Computed values

| compound | symmetry | functional | result |
|---|---|---|---|
| AgSbF6 | Ia-3 | hybrid DFT (HSE06) | calculated Eg (direct) 3.73 eV; calculated band gap including spin-orbit coupling 3.57 eV; calculated Eg^dir (with SOC) 3.57 eV |
| Ba3MoO9Y2 | C2/c | DFT (r2SCAN) | calculated band gap 2.4 eV |
| Cu2PuRb2S4 | C2/m | DFT (r2SCAN) | principal EFG component Vzz at the Rb site -3.84 ×10²¹ V/m²; asymmetry parameter of the electric field gradient at Rb 0.08; magnitude of CQ(Rb) 12.4 MHz; highest zero-field quadrupole resonance frequency of the Rb nuclei 6.20 MHz; principal EFG component Vzz at the Cu site -1.05 ×10²¹ V/m²; asymmetry parameter of the electric field gradient at Cu 0.60 |
| Br6NpTl | C2/m | r2SCAN+rVV10 shifted to the HSE06 gap | n (E ∥ b, λ = 589 nm) 2.35; refractive index approximately perpendicular to (001) at a wavelength of 589 nm 2.45; refractive index n at 8° from [100] (λ = 589 nm) 2.65 |
| C6H10Cl4CuN8 | P2_1/c | r2SCAN+rVV10 | effective density of states at the valence band edge at room temperature 5.4e+19 cm^-3; energy separation to the next valence band of the same spin 0.20 eV; magnitude of the VBM offset between spin channels 0.38 eV |
| Pt3Y2Zn | P6_3/mmc | DFT (r2SCAN) | density of states at the Fermi energy 0.47 per eV per atom |
| MnSiY2 | Amm2 | DFT (r2SCAN) | local magnetic moment on Mn 3.77 Bohr magnetons |
| Ca3CdS4 | P4/mmm | hybrid DFT (HSE06) | calculated band gap 2.5 eV |
| O3PbRb4 | Pbca | r2SCAN shifted to the HSE06 gap | RI (long-wavelength limit) 1.89; clamped-ion dielectric permittivity ε(∞) 3.58; refractive index at 589 nm 1.99; long-wavelength birefringence 0.030; birefringence (λ = 589 nm) 0.034; Abbe number 11 |
| Ag3Ba2Ge4In | P-4m2 | DFT (r2SCAN) | In 5p orbital occupancy per atom 2.1; indium 5p band centre (filled states only, Fermi level at zero) -3.95 eV; Ge 4s orbital occupancy per atom 1.6; germanium 4s band centre (filled states only, Fermi level at zero) -8.17 eV; Ge 4p orbital occupancy per atom 3.3; germanium 4p band centre (filled states only, Fermi level at zero) -2.44 eV |
| SnTiZn | Amm2 | DFT (r2SCAN) | shear modulus of elasticity 52.7 GPa; Young's modulus 135 GPa; Poisson coefficient 0.28; density 7.26 g/cm³; incompressibility K 101 GPa; Ranganathan–Ostoja-Starzewski anisotropy index 0.15 |
| AlAu6Bi | P4/mmm | DFT (r2SCAN) | interband contribution to ε2 at 3 eV 10; interband contribution to ε2 at 5 eV 4.9 |
| Y2ZrCu4Si4 | Immm | DFT (r2SCAN) | principal EFG component Vzz at the Cu site -2.48 ×10²¹ V/m²; asymmetry parameter of the electric field gradient at Cu 0.15; magnitude of CQ(Cu) 13.2 MHz; highest zero-field quadrupole resonance frequency of the Cu nuclei 6.61 MHz |
| FeO8P2Ti | P1 | hybrid DFT (HSE06) | calculated Eg (direct) 0.98 eV |
| Mn4VZn10 | C2/m | DFT (r2SCAN) | maximum sphere-projected spin moment 3.86 Bohr magnetons |
| MnRhSn4 | I422 | r2SCAN with spin–orbit coupling | magnetic anisotropy constant K -0.65 MJ/m³; magnetic anisotropy ΔE -0.49 meV per magnetic atom |